DFT-r2SCAN run on Au3In2Sn2 (C2/m) finished: reflectance at 450 nm = 76 %, reflectance at 550 nm = 73 %, reflectance at 633 nm = 72 %, reflectance at 650 nm = 71 %
DFT-r2SCAN run on Cu3Fe (P4/mmm, No. 123) finished: reflectance at 450 nm = 57 %, reflectance at 550 nm = 67 %, reflectance at 633 nm = 66 %, reflectance at 650 nm = 67 %